DFT results

At the PBEsol on HSE06 geometries level, strontium at the hafnium position adjacent to nitrogen at the oxygen position in polar orthorhombic hafnium oxide in Pca21 (charge 0, spin 1/2, on the O site with 3 Hf at a mean 2.10 Å, about C1 symmetry, nucleus: O with 1 N at 1.38 Å and 4 Hf at 2.25 to 2.66 Å, 1.38 Å from the atom with the most spin) (remark: the electron may be partly the host's own) shows an isotropic ¹⁷O hyperfine coupling a of -6.24 MHz, an axial ¹⁷O hyperfine coupling b (A∥ = a + 2b) of -26.7 MHz, a quadrupole coupling eQVzz/h of ¹⁷O of -10.8 MHz and a net spin on the atom (in its Voronoi cell) of 0.155 electrons.

At the r2SCAN+rVV10 level, the band of the O-H stretch of OH bonded to Hf and Si (one mode per cell) at the reacting site after the step Hf-O-H* + Hf(NMe2)4 → Hf-O-Hf(NMe2)3* + HNMe2 (earlier: HfCl4 binds at O-H and loses Cl as HCl, then H2O replaces the grafted group's Cl with OH, releasing HCl (three times)) on Q³ α-cristobalite SiO2(101) surface (4.9 SiOH nm⁻²) (lateral cell size 1.6 nm²) (remark: not checked against measurements; the product may have lower forms) shows an infrared intensity (per cell, field normal to the surface) of 17 km/mol.

According to harmonic transition-state theory on r2SCAN+rVV10//rev-vdW-DF2, the elementary step cyclo[CCH2CH2CHCCHCH2CH]* → cyclo[CCHCH2CHCCHCH2CH]* + H* on the Pt(111) surface (remark: the same calculation in rev-vdW-DF2 missed its lab check on barriers) has a log10 of the forward rate constant in s⁻¹ (200 °C) of 6.4, a log10 of the forward rate constant in s⁻¹ (300 °C) of 7.6, a log10 of the forward rate constant in s⁻¹ (400 °C) of 8.4 and a log10 of the backward rate constant in s⁻¹ (300 °C, per site at unit coverages) of 4.7.

According to rev-vdW-DF2 on r2SCAN+rVV10 geometries, one triplet O2 molecule in SnO2 in non-crystalline form (at one supercell's bottleneck, with a closest O–Sn contact of 2.18 Å and its centre 1.37 Å from the nearest atom of the empty host) (remark: not checked against measurements; a learned potential made the glass; bonds of the glass change; the search can miss sites where the gas takes an electron or reacts; what the saddle joins is unconfirmed; the barrier is only a lower bound for its path; the gas is partly an ion, which semilocal DFT favours; some of the gas's spin passes to the glass; a lower path may be missing) has a barrier to permeation (highest point of the easiest path through the glass, relative to the free gas) of 4.51 eV and a barrier to diffusion (highest point of the easiest path through the glass, relative to the lowest site) of 2.69 eV.